Simulation summary

Task: estimate the MEAM (force field) result for a (110)-oriented surface of tetragonal CoNiAl₂ (space group P4/mmm) (film 8.2 angstroms in thickness).
Answer: surface energy 1.50 J/m²

When Nb (Im-3m) is measured, the mean surface energy is 2.1 J/m² (high temperature, near melting point).
Task: estimate the WC result for the (110) surface of Nb (space group Im-3m) (11.7 Å film) (remark: doubtful: it includes the strain energy of another functional's geometry).
Answer: surface energy 2.36 J/m²

Task: estimate the PBE result for the (0001) surface of hcp Ru (space group P63/mmc) (8.6 Å film).
Answer: surface energy 2.65 J/m²

Task: estimate the PET-OMat-S (machine-learned potential) result for the (11-20) surface of w-BN (space group P63mc) (3.8 Å film).
Answer: surface energy 2.53 J/m²

Q: What does PBEsol give for a (112̄0)-oriented surface of trigonal In₃AlN₄ (space group P3m1) (film 6.9 angstroms in thickness)?
A: The surface energy is 1.38 J/m².

Q: What does SevenNet-l3i5 (machine-learned potential) give for a (010)-oriented surface of monoclinic InAlGa₂P₄ (space group Cm) (film 5.9 angstroms in thickness)?
A: The surface energy is 0.68 J/m².

Task: estimate the Stillinger-Weber (force field) result for a (010)-oriented surface of monoclinic Cd₅HgS₆ (space group Cm) (film 18.9 angstroms in thickness).
Answer: surface energy 0.92 J/m²

Q: What does PBE give for the (11-20) surface of TaNbC2 (space group P-6m2) (9.2 Å film) (remark: doubtful: it includes the strain energy of another functional's geometry)?
A: The surface energy is 2.26 J/m².

Q: What does PBEsol give for a (010)-oriented surface of monoclinic HfMoAs₄ (space group Cm) (film 5.0 angstroms in thickness)?
A: The surface energy is 1.67 J/m².

Q: What does MACE-MPA-0 (machine-learned potential) give for a (010)-oriented surface of orthorhombic TiNiGe (space group Pnma) (film 7.4 angstroms in thickness)?
A: The surface energy is 2.05 J/m².

Q: What does MACE-MPA-0 (machine-learned potential) give for the (11-20) surface of Pb5SSe2Te2 (space group R3m) (8.8 Å film)?
A: The surface energy is 0.20 J/m².

Q: What does PBEsol give for the (100) surface of CuSnO2 (space group P4/nmm) (5.7 Å film)?
A: The surface energy is 0.55 J/m².